Calculated properties

PBEsol run on Fe2CoNi5 in Pmmm finished: lattice parameter along the a axis = 3.470 Å, b lattice parameter = 3.524 Å, c = 6.932 Å, crystal density = 9.092 g/cm^3, mean nearest-neighbor separation = 2.449 Å, shortest Fe–neighbor distance in the first coordination shell = 2.441 Å
LDA run on B2NP in P-6m2 finished: V/N = 12 Å3/atom
PBE run on V3IrPd2 intermetallic in Pmma finished: lattice parameter along the a axis = 13.20 Å, b lattice parameter = 2.725 Å, c = 4.715 Å
rigid-ion Morse (force field) run on manganese nickel oxide Mn2NiO3 in P-3m1, uniaxial strain ∥ [0001]: -1.6% finished: V/N = 10 Å3/atom
r²SCAN run on In4N2PSb in Cm, (001) in-plane biaxial strain of +2% finished: distance from antimony to the furthest atom in its first coordination sphere = 2.849 Å, ε_zz (z normal to the (001) plane) = -2.433 %
GW (G₀W₀@PBE) run on In2GeSiO7 in Cm, (001) in-plane biaxial strain of +1.5% finished: computed energy band gap = 4.2 eV
PBE run on ZnMnSeS in P3m1, (0001) in-plane biaxial strain of +0.8% finished: ε_zz (z normal to the (0001) plane) = -0.644 %
RPBE run on zincblende Si0.5Ge0.5 finished: V/N = 23 Å3/atom